{"formula": "CaCuPtGe2", "sg": "I-4m2, #119", "xc": "PET-OMAD-S (machine-learned potential)", "ΔEf [eV atom⁻¹]": -0.59}
{"formula": "Ni7Al3", "sg": "C2/m, #12", "xc": "MACE-MPA-0 (machine-learned potential)", "ΔEf [eV atom⁻¹]": -0.48}